Calculated properties

Formula	Case	Method	Relative contribution of acoustic modes to the resistivity of holes, to the nearest 5% [%]	m*_DOS,h (HSE06 bands) [m_e]
chalcopyrite GaAlP2	carriers: holes	PBEsol, with HSE06's band energies	20	1.12
cadmium silicon diphosphide chalcopyrite	carriers: holes	PBEsol, with HSE06's band energies	10	0.43